DFT results

crystal  case  functional  remark  κ_ph at 300 K for a 20 nm phonon-boundary scattering length [W m⁻¹ K⁻¹]  κ_ph at 300 K for a 100 nm phonon-boundary scattering length [W m⁻¹ K⁻¹]  κ_ph at 300 K for a 1000 nm phonon-boundary scattering length [W m⁻¹ K⁻¹]
c-AsB  nickel dopant on a boron site (Ni_B), charge -1, 2 unpaired electrons, no free-carrier scattering, 1e20 defects/cm³  PBEsol (partly with r2SCAN force constants) + T-matrix and Boltzmann transport  the same calculation in r2SCAN missed its lab check on dopants that give free carriers; leaves out scattering by the defect's spin or reorientation; from a small supercell, whose images affect the defect strongly; sensitive to a small gap between the defect's levels  16.7  38.9  61.8